Computed values

Al5PAs2Sb2 (#8) was studied in PET-MAD-S 1.6 (machine-learned potential), where its Hill-averaged shear modulus GH equals 35.66 GPa and its Hill-averaged Young's modulus equals 89.71 GPa.

Within GGA-PBE, an isolated sheet of MoSTe (-1% biaxial strain in its plane) (remark: doubtful) is found to have an electron affinity of 3.28 eV.